Simulation summary

According to PBEsol ΔSCF on r2SCAN+rVV10 geometries, a C atom (bonded to 3 H and Ga; one of 3 alike) of intact adsorbed GaMe3 on a-InGaZnO4 functionalized with OH at 6.9 groups/nm² (0.86 nm⁻² coverage) (remark: not checked against measurements; one small patch, and a learned potential made the glass; the surface is metastable, as it has a lower form; at best metastable, as a reacted form is lower) has a chemical shift ΔEb of the C 1s core level relative to C with 3 H and one Ga as bonded neighbours in an isolated Ga(CH3)3 molecule of -1.42 eV.